Computed values

[r2SCAN's bands fitted to HSE06's (without spin-orbit coupling)] PbSb2Te4 (space group R-3m), temperature: 600, bands: hse06, carriers: holes, doping: 19: band gap of the bands used, in HSE06 = 0.62 eV
[r2SCAN's bands fitted to HSE06's (without spin-orbit coupling)] chalcopyrite BeSnAs2 (space group I-42d), temperature: 900, bands: hse06, carriers: holes, doping: 19: band gap of the bands used, in HSE06 = 1.26 eV